DFT results

Be₁₂Mo (I4/mmm), neutral molybdenum-site vacancy (V_Mo), 52-atom cell by r²SCAN → density of states within about 0.4 eV of the Fermi energy 0.165 states/eV per atom
Mo3S5Te (Cm), sheet, 2 layers by rVV10 (remark: doubtful) → E_vac − E_VBM 4.6 eV
CaMg₂Cu₂ (010) (C2/m), 8.1 Å film by PBEsol → γ_surf 1.0 J m⁻²
A-La₂O₃, oxygen-site hydrogen (H_O) (4-fold site), 1 in 27 by MACE-MPA-0+D3(BJ) (machine-learned potential) → substitution energy E_sub 4.5 eV
AlSb (F-43m), Br substituting for Sb, 1 in 16 by r2SCAN+D3(BJ)-ATM → cell spin magnetic moment 0.000 μ_B, largest on-site spin moment 0.000 μ_B
Hf₂VSnS₈ (P2/m) by r²SCAN → net spin moment 0.1 μB per atom
Tl₂Pb₂Se₃ (C2/m) by r²SCAN → cell volume per atom 32 Å³ per atom
VOF (P41212), (001) surface, 7.6 Å film by HSE12 → calculated energy band gap 3.0 eV
FeCoNiAl (F-43m), neutral Ni-on-Al antisite, 32-atom cell, from the pure elements by PBEsol → E_f 1.2 eV
Yb2Ni4SnPb (P4/mmm) by PET-OMat-S (machine-learned potential) → E_f -0.3 eV/atom
CaScAsO (Pmma), oxygen-site sulfur (S_O), 1 in 8 by r²SCAN → substitution energy E_sub 3.6 eV
GaAl₄NAs₄ (Cm), neutral nitrogen-site vacancy (V_N), 50-atom cell by PBEsol → cell spin magnetic moment 0.969 μ_B, largest on-site spin moment 0.042 μ_B
TiNbMnRu (110) (F4̄3m), 6.5 Å film by PBEsol → net spin moment 0.3 μB per atom
ScTe (P4/nmm) by r2SCAN+SOC (remark: doubtful: it includes the strain energy of another functional's geometry) → E_f -1.3 eV/atom
Zr₂InC (R3̄m), indium-site magnesium (Mg_In), 1 in 7 by MS1 (remark: doubtful: it includes the strain energy of another functional's geometry) → substitution energy E_sub 0.9 eV
stannite Cu₂HgGeS₄ (100), 13.6 Å film by r2SCAN+SOC (remark: doubtful: it includes the strain energy of another functional's geometry) → γ_surf 0.7 J m⁻²